First-principles data

LDA on r2SCAN+rVV10 geometries run on ferroelectric o-phase (Pca21) HfO₂ (001) layer between two grounded W (110) contacts, 8 cation planes thick, bcc W strained to fit the film, abrupt single-domain model, polarization counted from cubic fluorite, with 1/2 O removed for each outermost cation at its top interface, polarized toward the top interface (remark: not checked against measurements; includes any change in the interface's reconstruction) finished: energy change from the stoichiometric interface (relative to O2 at 0 K, uncorrected) = 4.99 eV per O removed
r2SCAN+rVV10 run on ferroelectric orthorhombic (Pca2_1) Hf₀.₅Zr₀.₅O₂(111) sandwiched between short-circuited Ir(111) electrodes, 6 cation planes thick, ordered alloy, fcc Ir strained to fit the film, abrupt single-domain model, polarization counted from cubic fluorite, with 1/2 O removed for each outermost cation at its top interface, polarized toward the top interface (remark: not checked against measurements; includes any change in the interface's reconstruction) finished: energy change from the stoichiometric interface (relative to O2 at 0 K, uncorrected) = 3.21 eV per O removed